PbGa2GeS6 (Fdd2): calculated and measured properties

Band gap: calculated: r2SCAN+rVV10 1.75 eV; G0W0 with spin-orbit coupling 2.77 eV | measured: 2.37 eV
Density: calculated: r2SCAN+rVV10 4.3 g/cm³ | measured: 4.26 g/cm³ (orthorhombic, calculated from X-ray cell); 4.2537 g/cm³ (orthorhombic, calculated from X-ray cell)